Simulation summary

amorphous InGaZnO4 (cooled at 270 K/ps), Zn atom (bonded to 4 O at 1.92 to 2.04 Å), defect-free, quenched sample 6 by r2SCAN (remark: such values missed their lab check; a learned potential made the glass) => QCC C_Q for Zn-67 29.5 MHz, EFG tensor asymmetry 0.18